Simulation summary

When a cadmium-for-aluminum substitution (CdAl) (site 6 of 10) in AgAl5 (P3m1) (1 of 40 replaced) is calculated with PET-MAD-S 1.6 (machine-learned potential), the substitution energy is 0.57 eV.
When a titanium-for-magnesium substitution (TiMg) in AlB2-type B2Mg (P6/mmm) (1 of 8 replaced) is calculated with LAK (remark: doubtful: it includes the strain energy of another functional's geometry), the substitution energy is -2.25 eV.